DFT results

fluorinated β-phase Ga2O3(010) with 11.6 F per square nanometre, ligand transfer F* + CCl4 → Cl* + CFCl3, which hands Cl to a top Ga atom (originally bonded to 3 F and 2 O), 1.37 nm² surface cell by r2SCAN+rVV10 (remark: the ligand ends on another atom; the surface is metastable, as it has a lower form) => zero-point energy correction to the reaction energy, from separated reactants to separated products 0.02 eV
a-InGaZnO4 (6.9 OH/nm²), reaction [C6H5N]H* + Hf(NMe2)4 → [C6H5N]Hf(NMe2)3* + HNMe2 (Hf(NMe2)4 = tetrakis(dimethylamido)hafnium) at a full inhibitor layer of aniline (bound by aniline + OH* → C6H6N* + H2O; 4.3 per nm²), 1.16 nm² surface unit cell, gas-phase pressure of 10 Pa by transition-state theory on r2SCAN+rVV10 (remark: not checked against measurements; a higher saddle may lie on the way; from a constrained structure, not a true saddle; one patch of a glass that a learned potential made; the slab has a lower form; with estimated vibrations) => activation energy of the reaction from the adsorbed state, from the local Arrhenius slope at 250 °C 3.07 eV, log10(A / s⁻¹) for the reaction from the adsorbed state at 250 °C 9.6, base-10 logarithm of the unimolecular rate constant from the adsorbed state in s⁻¹ at 250 °C -20.0, log10 of the reaction probability per surface collision at 250 °C -32.0
cleavage of hydrogen from surface-bound SiH3F, with SiH2F and H both staying adsorbed, on TaSi2(10-12) terminated by silicon by r2SCAN+rVV10//rev-vdW-DF2 (remark: not checked against measurements) => reaction energy for separately adsorbed reactants and products -0.31 eV
amorphous Al2SiO5, reaction Al-O + H2O → Al-OH + H-O of one molecule with one Al-O bond, at one 1.92 Å bond picked for a low transition state, with the attacked Al bonded to 5 O, and the leaving O to 3 Al at angles of 124° and 127° to the bond by PBE0-D3(BJ) on r2SCAN+rVV10 geometries (remark: the same calculation in r2SCAN+rVV10 missed its lab check on reaction energies; a learned potential made the glass; other bonds change too; the search is unsure in glasses with a metal) => reaction energy relative to the gas-phase molecule and the pristine glass (negative = exothermic) -1.39 eV
non-crystalline In–Ga–Zn oxide with [In]:[Ga]:[Zn] = 1:1:4, O atom (neighbours Zn at 1.90 Å (which has 3 O), Zn at 2.00 Å (4 O), Zn at 2.03 Å (5 O), Zn at 2.06 Å (4 O); 2.94 Å from the defect) at an O vacancy (charge +1; the missing O was bonded to 4 Zn; nearest metals Zn at 1.8 Å, Zn at 1.9 Å, Zn at 2.0 Å, Zn at 2.3 Å and Ga at 3.5 Å) by r2SCAN (remark: a learned potential made the glass; this form is never the stable one in HSE06) => l = 0 component of the spin population in the atom's PAW augmentation sphere 0.002 electrons, spin-up minus spin-down p occupancy of the atom's PAW sphere 0.056 electrons
gaseous HfF4(C2H4)⁺, doublet, in loosely held pieces, cation of: (ethylene)tetrafluorohafnium by ωB97X-D3(BJ) => shortest Hf–F distance 1.884 Å, shortest Hf–C distance 4.096 Å
gas-phase reaction e + AuCl(C2H4) → C2H4⁺ + AuCl + 2e by CCSD(T)//ωB97X-D3(BJ) (remark: not checked against measurements) => thermochemical onset at 0 K 12.54 eV
S site substituted by NH in free-standing 2D 1T-SnS2 by r2SCAN+rVV10 (remark: not checked against measurements) => formation energy when neutral (from N2 gas, H2 gas and α-S) 0.25 eV
the reaction cyclo[C(CH2)CHCHCHCH]* + O* → cyclo[C(CH)CHCHCHCH]* + OH* on Rh(211) by RPBE//rev-vdW-DF2 => reaction barrier referenced to the separately adsorbed reactants 1.37 eV
4H-SiC, Be_{C} center, cubic-like C lattice site (k), N↑ − N↓ = 2 at charge +2 and 3 at charge +1 (moments in μB), local-minimum but not lowest-energy structure at charge +2 by HISS (remark: it has rearranged away from the named sites; one charge is never the lowest (negative U); one vibration describes it poorly; such values missed their lab check) => Huang–Rhys factor S for relaxation in charge state +2 from the geometry of charge state +1 21, energy of the effective phonon mode at charge +2, 1D configuration coordinate for the +2/+1 transition 51 meV, Huang–Rhys factor S for relaxation in charge state +1 from the geometry of charge state +2 18, energy of the effective phonon mode at charge +1, 1D configuration coordinate for the +2/+1 transition 76 meV, full width at half maximum of the emission band at 0 K for electron capture at charge +2 0.30 eV
decomposition of AlH(CH3)2* to AlH(CH3)* + CH3* on the (110) face of NiAl terminated by both aluminum and nickel and carrying 12.8 Al adatoms per square nanometer, surface cell area 0.94 nm² by RPBE//rev-vdW-DF2 (remark: this method puts whole depositions too far uphill; an adsorbed state may be short-lived; the surface itself rearranges) => reaction energy for separately adsorbed reactants and products -0.20 eV
the reaction NH* → H* + N* on Mo(110) precovered with 12.5 NH per nm², 1.12 nm² cell by RPBE//rev-vdW-DF2 (remark: not checked against measurements; the layer rearranges into a higher form than its reference, and a lower one may exist) => reaction energy for separately adsorbed reactants and products -0.06 eV
amorphous indium-gallium oxide (3:1 In:Ga), In atom (bonded to 5 O; 3.93 Å from the defect) at an O vacancy holding one H (charge -1; as H on metal; the missing O was bonded to 3 In and 1 Ga; nearest metals Ga at 1.3 Å, In at 1.7 Å, In at 2.6 Å, In at 2.6 Å and In at 3.7 Å) by r2SCAN (remark: such values missed their lab check, which had only other elements; a learned potential made the glass; metals trap two of the electrons, and in HSE06 such forms are almost never as stable as charge +1) => ¹¹⁵In NMR quadrupolar coupling parameter C_Q -153 MHz, EFG tensor asymmetry 0.26
5-layer stack of WSe2 in AbA BcB CaC AcA BaB stacking, atomic planes listed from the bottom, A/B/C for anions and a/b/c for cations by rev-vdW-DF2 (remark: not checked against measurements) => unit-cell parameter frozen at the single-layer value 3.299 Å, binding energy per interface between layers 22.64 meV/Å², electrostatic potential step Δφ across the slab (vacuum above minus below) -53.3 mV, out-of-plane 2D polarization (positive upward) -0.472 pC/m
non-crystalline In–Ga–Zn oxide with [In]:[Ga]:[Zn] = 2:1:1, O atom (bonded to 4 In; 2.79 Å from the defect) at interstitial H (charge -1; as H on metal; nearest metals In at 1.7 Å, Zn at 2.3 Å, Ga at 3.0 Å, In at 3.4 Å and In at 3.4 Å) by r2SCAN (remark: not checked against measurements; a learned potential made the glass; usually not the lowest form at this charge; without the cell's charged background, about 0.2 eV higher per unit of positive charge; with the core hole its sign may differ) => O 1s binding energy shift in the initial-state approximation, relative to the O mean in the pristine film 0.23 eV, initial-state O 1s core-level binding energy shift relative to the same atom in the defect-free structure -0.52 eV
Ni5Sc9Ge8 (Immm), lattice parameters a < b < c by r2SCAN => unit cell dimension a 3.923 Å, b-axis lattice constant 8.990 Å, c-axis lattice parameter 21.046 Å
the aqueous cleavage of the Si-O bond of Si(CH=CH2)(OH)2-OSiH3 (a cluster model of a low-k film or a silane's monolayer) by F⁻, 3 further explicit waters, etchant at 1 mol/L, associative path by PBE0-D3(BJ)/SMD//B3LYP-D4 (remark: this method missed its lab check) => effective activation Gibbs energy at 25 °C (maximum rise above the lowest preceding minimum, reactants included) 61.3 kJ mol⁻¹, base-10 logarithm of the per-bond Eyring rate in s⁻¹ at 25 °C and an etchant concentration of 1 mol L⁻¹ 2.1
the gas-phase dissociative ionization e⁻ + Hf(NMe2)(OEt) → Hf(OEt) + NMe2⁺ + 2 e⁻ by B2GP-PLYP-D3(BJ)//ωB97X-D3(BJ) (remark: not checked against measurements; a ground state's spin is unsure; the ion is taken intact, though it has a lower isomer) => thermochemical onset at 0 K 12.81 eV
NbAl3 (I4/mmm), Ni_{Nb} center, D0₂₂ phase by PBEsol + defect scattering theory (remark: not checked against measurements; only the initial slope, as a whole at.% may add far less) => orientationally averaged specific residual resistivity (dilute limit) 85.0 μΩ cm per at.%
one Pd atom on substrate-free monolayer 1H-MoS2 with an isolated O_S point defect in the top S sublayer by HSE06+rVV10 on r2SCAN+rVV10 geometries (remark: the same calculation in r2SCAN+rVV10 missed its lab check; the top is a crossing of two electronic states) => transition-state energy for penetration relative to the free atom 2.89 eV, energy relative to an adatom on the pristine sheet at the transition state for passing through 5.04 eV
AlCl3 on clean MgO(100), adsorbed as the whole molecule, 0.71 per square nanometre by r2SCAN+rVV10 => minimum Cl-Mg distance between adsorbate Cl and surface Mg 2.67 Å, minimum Al-O distance between adsorbate Al and surface O 1.78 Å, largest change in aluminum-chlorine bond length on adsorption 0.087 Å
HfF4(100) slab, reaction Hf* + 4 F* + 3 CH3OH(g) → Hf vacancy + HfF(OCH3)3(g) + 3 HF(g) at a top Hf atom (originally bonded to 6 F), 1.52 nm² surface cell by HSE06-D3(BJ)//r2SCAN+rVV10 (remark: r2SCAN+rVV10 missed its lab check on which materials etch) => net reaction energy per atom removed 4.41 eV
0.25 ML O(hcp)/Ru(0001)-(2×2), N atom (bonded to 3 F, and to Ru of the surface) of intact adsorbed NF3, adsorbed at an areal density of 0.99/nm² by PBEsol ΔSCF on r2SCAN+rVV10 geometries (remark: not checked against measurements; at best metastable, as a reacted form is lower) => XPS chemical shift of N 1s vs. N bonded to 3 F in NF3(g) (adsorbate-free surface work function added) -3.82 eV
the reactant complex of the gas-phase reaction Si(CH3)3(NHSi(CH3)3) + C6H5OH → Si(CH3)3(OC6H5) + Si(CH3)3(NH2), singlet; second reactant: a molecular model of a phenolic hydroxyl; surface modeled: an oxidised carbon mask, or a resist by PW6B95-D3(BJ)//ωB97X-D3(BJ) (remark: not checked against measurements) => relative enthalpy ΔH at 298 K (isolated reactants taken as zero) -30.4 kJ mol⁻¹